LAK on r²SCAN geometries run on amorphous In-Ga mixed oxide with a molar In-to-Ga ratio of 1:1, O atom (bonded to 1 In and 2 Ga; to 2 In and 2 Ga without the defect; 2.46 Å from the defect) at an O vacancy holding one H (charge +1; as H on metal; the missing O was bonded to 1 In and 2 Ga; nearest metals Ga at 1.9 Å, In at 2.3 Å, Ga at 2.8 Å, In at 3.5 Å and In at 3.6 Å) (remark: such values missed their lab check; a learned potential made the glass) finished: NQCC C_Q for ¹⁷O = 5.02 MHz
harmonic transition-state theory on rev-vdW-DF2 run on Si₃H₈* → SiH₃SiHSiH₃* + H* on O-precovered, Si-terminated Mo₃Si(110) (17.0 O/nm²), 1.35 nm² surface supercell (remark: this method missed its lab check on clean surfaces' barriers; the layer has a lower arrangement that the search missed; the saddle has no imaginary mode on a rigid slab; the surface itself rearranges; counts from the reactant's rearranged layer; the top may be too high, as its layer is in a higher form than the reactant's; the search may have missed a lower arrangement of the layer; may include a further rebuilding of the surface; may be too fast, as any rise to the separated fragments isn't counted) finished: common logarithm of the reaction probability per surface collision from the gas phase at 300 °C, layer blocking not included = -13.0
PBEsol run on F segregated to the coincidence interface between Cu(111) and Ti(0001), 1 solute per 0.66 nm², 4:3 surface unit cell match, twist angle 30°, Ti strain -0.6% and -0.6% (remark: not checked against measurements; an idealized interface, with no sites tried inside the Ti) finished: minimum segregation energy over all sites, relative to a substitutional site in bulk Cu (negative if bound) = -2.59 eV
HSE06 run on adatom of Zr on free-standing monolayer ZrNCl (β) (remark: depends on the cell's size; the same atoms are lower as another defect; not checked against measurements) finished: neutral formation energy referenced to hcp Zr = 3.06 eV
HSE06 on r²SCAN geometries run on amorphous In-Ga-Zn oxide (In:Ga:Zn = 10:1:1), In atom (bonded to 5 O; 3.62 Å from the defect) at an O vacancy with one H 2.7 Å away (charge -1; as H on metal; the missing O was bonded to 3 In; the metals nearest to the vacant site are Ga at 1.6 Å, In at 2.1 Å, In at 2.1 Å, In at 2.2 Å and In at 3.9 Å) (remark: such values missed their lab check, which had only other elements; a learned potential made the glass; it may ionize in a larger cell; metals trap two of the electrons, and in HSE06 such forms are almost never as stable as charge +1) finished: ¹¹⁵In nuclear quadrupole coupling constant (C_Q) = 209 MHz
r²SCAN+rVV10 run on polar orthorhombic (Pca21) HfO2 with Gd on 12.5% of the cation sites and compensating vacancies on 3.12% of the O sites, (001) film at 0% biaxial strain, one quasi-random Hf28Gd4O62 cell, uniform polarization reversal with the polar and spacer layers swapping roles (remark: 4f levels left out) finished: cell volume per cation at the saddle point = 34.01 Å^3, calculated E_g (at the transition state) = 4.39 eV
RPBE//rev-vdW-DF2 run on CHCCHCH(O)CC on the (100) surface of rhodium (remark: the same calculation in rev-vdW-DF2 missed its lab check) finished: formation energy relative to CH₄(g), H₂O(g) and H₂(g) = 9.12 eV
DD-PBE0 on HSE06 geometries run on alpha-quartz SiO2 [P3221], S on O's site next to Sn on Si's site, charge +1, spin 1/2, about C1 symmetry, nucleus: O with 2 Si at 1.58 to 1.63 Å, 3.01 Å from the atom with the most spin finished: ¹⁷O Fermi contact term = -3.13 MHz, axial component of the ¹⁷O hyperfine tensor, (A∥ − A_iso)/2 = -4.29 MHz, ¹⁷O C_Q = -5.49 MHz, Voronoi spin population of the atom = 0.023 electrons
r2SCAN run on a-InGaZnO₄ at a low density of 5.24 g/cm³, O atom (bonded to 1 In, 1 Ga and 1 Zn; 2.90 Å from the defect) at an O vacancy with one H 2.8 Å away (charge -1; as H on metal; the missing O was bonded to 2 Ga and 2 Zn; the metals nearest to the vacant site are Ga at 1.5 Å, Ga at 1.6 Å, Zn at 2.5 Å, Zn at 2.8 Å and Ga at 3.6 Å) (remark: not checked against measurements; a learned potential made the glass; metals trap two of the electrons, and in HSE06 such forms are almost never as stable as charge +1; without the cell's charged background, about 0.2 eV higher per unit of positive charge; with the core hole its sign may differ) finished: initial-state ΔBE(O 1s) vs. the O mean in the defect-free film = -0.45 eV, initial-state ΔBE(O 1s) vs. the same atom without the defect = -0.16 eV
PBEsol run on Hf-segregated Mo(001)/TiN(001) coincidence interface, area per solute 0.79 nm², supercell with 8:9 surface cells, rotation angle 45°, in-plane strains in TiN of -0.7% and -0.7% (remark: not checked against measurements; an idealized interface, with no sites tried inside the TiN) finished: minimum segregation energy over all sites, relative to a substitutional site in bulk Mo (negative if bound) = -1.19 eV
r2SCAN run on AuAl2 [Fm-3m], Bi on Au's site finished: Bader charge on Bi = -1.88 e, magnetic moment on the Bi atom = 0 Bohr magnetons, relaxation volume ΔV_rel = 17.1 Å^3, closest Bi-Al contact = 2.89 Å
DD-r²SCAN run on monoclinic HfO₂ [#14], Wᵢ, M_tot = 1 μ_B at q = -1, M_tot = 0 μ_B at q = -2 finished: double acceptor level (1-/2-) above E_v = 5.67 eV, double acceptor level (1-/2-) below E_c = 0.91 eV
rev-vdW-DF2 run on cyclo[C(CH₂)CHCCHCH]* → cyclo[C(CH₂)CCCHCH]* + H* on the Al-terminated D0_23-ZrAl₃(110) surface (remark: not checked against measurements) finished: reaction energy for separately adsorbed reactants and products = -0.14 eV
harmonic transition-state theory on r²SCAN+rVV10//rev-vdW-DF2 run on reaction Ru(CH2CHCHCH2)(PhEt)* → Ru(cyclo[C(CHCH3)CHCHCHCHCH])(CH2CHCHCH2)* + H* on Ru(0001), PhEt: ethylbenzene (remark: the same calculation in rev-vdW-DF2 missed its lab check on barriers; a bond is so stretched that an adsorbate may be little more than its pieces; the barrier may be far too high, as the path may not begin at the reactant's lowest pose) finished: log10(k_1/s⁻¹), forward step, T = 200 °C = 7.4, log10(k_1/s⁻¹), forward step, T = 300 °C = 8.3, log10(k_1/s⁻¹), forward step, T = 400 °C = 8.9
rev-vdW-DF2 with HSE06 band edges run on MgZn₇Se₈ [#216], Ge_Zn, chemically ordered alloy, 4b position with a first shell of 4 Se at a mean radius of 2.47 Å, each μ fixed at its elemental-phase value (remark: not checked against measurements) finished: defect formation energy at mid-gap = 1.88 eV, most stable charge state with the Fermi level at midgap = 0.00 e
r²SCAN on r²SCAN+rVV10 geometries run on bare cubic TaN(100), distorted, surface Ta atom (bonded to H and 4 N, and to Si of the adsorbate; 0.5 Å below the adsorbate-free surface's top heavy atom; one of 2 alike) beside reacted SiH3 (split into SiH (on N and Ta) and 2 × H (on Ta)), coverage 0.65 per nm² (remark: the thin slab distorts; the surface is metastable, as it has a lower form; other products may be lower) finished: Bader charge on Ta in the ground state = 1.49 e, Ta Bader charge (core-hole state, incl. hole charge) = 0.88 e